Computed values

Formula; System; Method; Remark; Hf 4f7/2 core-level binding energy (CLBE, from the surface's pre-adsorption vacuum level, aligned to one measured peak) [eV]
amorphous HfO2 with 6.7 OH per nm²; "surface Hf atom (bonded to 6 O, and to Cl of the adsorbate; 3.2 Å below the adsorbate-free surface's top heavy atom) beside reacted SiMeCl3 (split into CH3Cl2Si (on O) and Cl (on Hf)), coverage 0.84 per nm²"; r²SCAN ΔSCF on r²SCAN+rVV10 geometries; "its lab check passed, but had no case like this; one small patch, and a learned potential made the glass; its calibration, in a metal, may not carry over; other products may be lower; less sure for a transition metal in a compound"; 20.81